Computed values

| Formula | System | Theory | Remark | Defect-induced gain in Bader electrons of the electrode | Magnesium Bader charge [e] |
|---|---|---|---|---|---|
| Mg_Hf in the TiN(001)/m-HfO2(010)/TiN(001) stack with 3.7 excess O per nm² | distance to the outermost electrode plane 3.2 Å, interface 1, in HfO2 (monoclinic), coordination 6 O, sheet density 9.4×10¹³ cm⁻² | DFT (PBEsol) | one site in one model | -0.66 | 1.74 |